| Formula | Symmetry | Case | Functional | Remark | Mean density of states in a window of roughly ±0.4 eV centred on EF [states/eV per atom] |
|---|---|---|---|---|---|
| NbRh | P4/mmm | In_Nb, 25% In | r2SCAN+SOC | - | 0.744 |
| AuSb2F12 | P-1 | - | LDA | - | 0.188 |
| Cu₃Sn | P6₃/mmc | - | PBEsol | - | 0.284 |
| Sr₃AuSn₃ | P-1 | neutral Va_Sr (7-fold site), 28-atom cell | r2SCAN+D3(BJ) | - | 0.371 |
| W3Mo | I4/mmm | neutral W vacancy (site 3 of 3), 32-atom cell | MGGAC | - | 0.486 |
| Mg4As3 | I-43d | neutral Mg vacancy, 56-atom cell | MS0 | - | 0.509 |
| TaTi3V6Cu2 | R3m | - | r2SCAN+SOC | - | 1.119 |
| Ca₉In₄N | P-1 | neutral Nᵢ, 28-atom cell | HSEsol | - | 0.480 |
| La₄SbTe₃ | C2/m | - | HSE06 | - | 0.446 |
| Ta₂AgCuAl₂ | Pm | Nb_Ta (next to 2 Ag, 7 Al, 3 Cu and 4 Ta), 1 in 12 | r²SCAN | doubtful: the average over energy may be far from the value at the Fermi level itself, and can even change the other way | 0.572 |
| L12 Ni3Sn | Pm-3m | Ta substituting for Sn, 1 in 8 | MS-B86bl | - | 0.631 |
| AgRh₅Se₈ | I-4m2 | - | BEEF-vdW | - | 0.547 |